DFT results

With PET-OMAD-S (machine-learned potential), we obtain for TiTaNbRu3 (Pmm2) (-1.5% biaxial strain in the (001) plane) a V/N of 14.9 Å³/atom.